baddeleyite-type hafnium(IV) oxide, niobium-for-hafnium substitution, 0 charge state, S = 1/2, symmetry close to C1 by PBEsol on HSE06 geometries -> total hafnium spin population 0.08 electrons, total niobium spin population 0.69 electrons, total oxygen spin population 0.23 electrons
hafnium zirconate (HfZrO₄) (#7), nitrogen-tungsten pair (N_O–W_Hf), polar orthorhombic, layer-by-layer Hf/Zr ordering on (001), defect charge 0, total spin 1/2, O site (nearest neighbors: 2 Hf + 1 Zr, avg. 2.11 Å), defect point group ≈ C1 by PBEsol on HSE06 geometries -> total hafnium spin population 0.03 electrons, total nitrogen spin population -0.03 electrons, total oxygen spin population 0.23 electrons, total tungsten spin population 0.70 electrons, total zirconium spin population 0.07 electrons